Simulation summary

crystal; space group; case; method; result; experiment
aluminium; No. 69; -; DFT (PBEsol); "D_calc 2.456 g/cm3; mean distance to the closest neighbouring atom 2.676 Å; lattice constant a 3.925 Å; lattice parameter b 3.954 Å; unit-cell parameter c 9.403 Å; avg. NN distance at the Al site (7 neighbors) 2.780 Å"; Al (fcc, Fm-3m): density 2.7 g/cm³
Hf3TiAl2C2; No. 164; P-3m1 atomic arrangement with 17% mixed pairs; DFT (r2SCAN); "D_calc 8.649 g/cm3; mean distance to the closest neighbouring atom 2.398 Å; lattice constant a 3.215 Å; unit-cell parameter c 28.36 Å"; -
hafnium dioxide; No. 29; -; DFT (PBE); D_calc 10.22 g/cm3; HfO2 (phase not stated): density 10.108 g/cm³ (X-ray diffraction)
TlAlPAs; No. 156; -; DFT (PBEsol); "D_calc 5.652 g/cm3; mean distance to the closest neighbouring atom 2.491 Å; lattice constant a 4.099 Å; unit-cell parameter c 6.810 Å; avg. NN distance at the Tl site (4 neighbors) 2.605 Å"; -
Sr2ZrTiO6; No. 25; -; DFT (PBEsol); "D_calc 5.267 g/cm3; mean distance to the closest neighbouring atom 2.116 Å; lattice constant a 4.027 Å; lattice parameter b 5.663 Å; unit-cell parameter c 5.672 Å; shortest Ti nearest-neighbor distance 1.910 Å"; -
ScAlAs2; No. 123; -; DFT (PBEsol); "D_calc 4.768 g/cm3; mean distance to the closest neighbouring atom 2.661 Å; lattice constant a 3.764 Å; unit-cell parameter c 5.452 Å; avg. NN distance at the As site (6 neighbors) 2.683 Å"; -
carbon; No. 227; (001)-plane biaxial strain: +2.4%; DFT (PBEsol); "D_calc 3.419 g/cm3; mean distance to the closest neighbouring atom 1.559 Å; d_min(C–first shell) 1.559 Å; longest C bond length in the first coordination shell 1.559 Å; strain along the (001) plane normal -0.623 %"; unstrained C (diamond, Fd-3m): density 3.5 g/cm³ (CVD)
HfZr3S8; No. 65; -; DFT (PBEsol); "D_calc 5.038 g/cm3; mean distance to the closest neighbouring atom 2.619 Å; lattice constant a 8.096 Å; lattice parameter b 12.45 Å; unit-cell parameter c 4.634 Å; avg. NN distance at the S site (4 neighbors) 2.677 Å"; -
PbReS2Se2; P3m1; -; rev-vdW-DF2; "D_calc 7.522 g/cm3; mean distance to the closest neighbouring atom 2.588 Å; lattice constant a 3.668 Å; unit-cell parameter c 11.66 Å; avg. NN distance at the Pb site (6 neighbors) 2.738 Å"; -
AuIn3; I4/mmm; -; DFT (PBEsol); "D_calc 10.10 g/cm3; lattice constant a 4.464 Å; avg. NN distance at the Au site (12 neighbors) 3.157 Å"; -
ZnCdSc4O8; No. 216; -; DFT (r2SCAN); "D_calc 4.582 g/cm3; mean distance to the closest neighbouring atom 2.087 Å; lattice constant a 8.896 Å; avg. NN distance at the Sc site (6 neighbors) 2.122 Å"; -
SbAl3PAs3; No. 6; -; DFT (PBEsol); "D_calc 4.086 g/cm3; mean distance to the closest neighbouring atom 2.458 Å; lattice constant a 6.849 Å; lattice parameter b 3.962 Å; unit-cell parameter c 6.947 Å; conventional unit cell angle β 98.83 degrees"; -
PbCdSe2; No. 8; -; r²SCAN+rVV10; "D_calc 7.271 g/cm3; mean distance to the closest neighbouring atom 2.723 Å; lattice constant a 12.11 Å; lattice parameter b 4.145 Å; unit-cell parameter c 4.345 Å; conventional unit cell angle β 90.56 degrees"; -
iron monoaluminide; No. 221; (001)-plane biaxial strain: +1.6%; DFT (PBE); "D_calc 5.707 g/cm3; mean distance to the closest neighbouring atom 2.502 Å; d_min(Al–first shell) 2.502 Å; longest Al bond length in the first coordination shell 2.502 Å; strain along the (001) plane normal -1.645 %"; unstrained FeAl (Pm-3m): density 5.56 g/cm³
TaNbO5; No. 38; -; DFT (PBEsol); D_calc 6.131 g/cm3; -
digallium triselenide; No. 178; -; DFT (PBEsol); "D_calc 5.080 g/cm3; mean distance to the closest neighbouring atom 2.390 Å; lattice constant a 6.671 Å; unit-cell parameter c 19.15 Å; mean first-shell distance ⟨R⟩ for the Ga site 2.536 Å"; -
CrTeO6; No. 127; -; DFT (r2SCAN); "D_calc 4.727 g/cm3; mean distance to the closest neighbouring atom 1.838 Å; lattice constant a 5.119 Å; unit-cell parameter c 7.389 Å; avg. NN distance at the Te site (6 neighbors) 1.887 Å"; -
InAl5N6; No. 156; -; DFT (r2SCAN); "D_calc 4.124 g/cm3; mean distance to the closest neighbouring atom 1.902 Å; lattice constant a 3.169 Å; unit-cell parameter c 15.45 Å; avg. NN distance at the Al site (4 neighbors) 1.910 Å"; -
Ce3Tl; Pm-3m; -; DFT (PBEsol); "D_calc 9.928 g/cm3; mean distance to the closest neighbouring atom 3.331 Å; lattice constant a 4.710 Å; avg. NN distance at the Tl site (12 neighbors) 3.331 Å"; -
Cs2TlBiBr6; No. 225; (001)-plane biaxial strain: -0.75%; DFT (PBE); "D_calc 4.413 g/cm3; mean distance to the closest neighbouring atom 3.171 Å; d_min(Cs–first shell) 4.244 Å; longest Cs bond length in the first coordination shell 4.264 Å; strain along the (001) plane normal 0.214 %"; -
manganese(II) selenate; No. 63; spin polarization neglected; DFT (r2SCAN); "D_calc 4.793 g/cm3; mean distance to the closest neighbouring atom 1.757 Å"; MnSeO4 (α, NiSO4 type, Cmcm): density 4.311 g/cm³ (X-ray density)
AlVTe4; No. 82; -; DFT (PBEsol); "D_calc 5.253 g/cm3; mean distance to the closest neighbouring atom 2.518 Å; lattice constant a 5.818 Å; unit-cell parameter c 10.99 Å; avg. NN distance at the Te site (2 neighbors) 2.566 Å"; -
K2H2OS; No. 6; -; DFT (PBEsol); "D_calc 1.855 g/cm3; mean distance to the closest neighbouring atom 1.671 Å; lattice constant a 3.949 Å; lattice parameter b 4.309 Å; unit-cell parameter c 6.839 Å; conventional unit cell angle β 99.38 degrees"; -
InGaAlP3; No. 156; -; DFT (PBE); "D_calc 3.721 g/cm3; mean distance to the closest neighbouring atom 2.411 Å; lattice constant a 3.995 Å; unit-cell parameter c 9.827 Å; avg. NN distance at the P site (4 neighbors) 2.452 Å"; -
strontium aluminum tantalate; No. 123; -; DFT (PBEsol); "D_calc 6.627 g/cm3; mean distance to the closest neighbouring atom 2.079 Å; lattice constant a 3.924 Å; unit-cell parameter c 7.795 Å; avg. NN distance at the Sr site (12 neighbors) 2.777 Å"; -
Pt2LaZn; No. 123; -; DFT (PBEsol); "D_calc 13.24 g/cm3; mean distance to the closest neighbouring atom 2.801 Å; lattice constant a 3.352 Å; unit-cell parameter c 6.634 Å; avg. NN distance at the La site (12 neighbors) 3.165 Å"; -
KLiTaNbO6; No. 146; -; DFT (PBEsol); "D_calc 5.501 g/cm3; mean distance to the closest neighbouring atom 1.996 Å; lattice constant a 5.582 Å; unit-cell parameter c 13.96 Å; avg. NN distance at the K site (6 neighbors) 2.756 Å"; -
Al3B3N4As2; No. 156; -; rev-vdW-DF2; "D_calc 3.181 g/cm3; mean distance to the closest neighbouring atom 1.865 Å; lattice constant a 2.922 Å; unit-cell parameter c 22.54 Å; avg. NN distance at the As site (3 neighbors) 2.356 Å"; -
TaSi4C5; No. 156; -; DFT (PBEsol); "D_calc 5.291 g/cm3; mean distance to the closest neighbouring atom 1.912 Å; lattice constant a 3.126 Å; unit-cell parameter c 13.10 Å; avg. NN distance at the Ta site (4 neighbors) 2.061 Å"; -
ScTaNi2Ga2; Pmc21; -; DFT (r2SCAN); "D_calc 9.020 g/cm3; mean distance to the closest neighbouring atom 2.494 Å; lattice constant a 4.119 Å; lattice parameter b 7.109 Å; unit-cell parameter c 6.071 Å; mean first-shell distance ⟨R⟩ for the Ni site 2.707 Å"; -
Mg3Zn5Te8; No. 25; Pmm2 atomic arrangement with 58% mixed pairs; DFT (r2SCAN); "D_calc 4.843 g/cm3; mean distance to the closest neighbouring atom 2.676 Å; lattice constant a 4.402 Å; lattice parameter b 17.65 Å; unit-cell parameter c 6.269 Å"; -
InB3N3P; No. 25; -; r²SCAN+D3(BJ); "D_calc 3.695 g/cm3; mean distance to the closest neighbouring atom 1.578 Å; lattice constant a 2.849 Å; lattice parameter b 6.549 Å; unit-cell parameter c 5.304 Å; avg. NN distance at the In site (3 neighbors) 1.960 Å"; -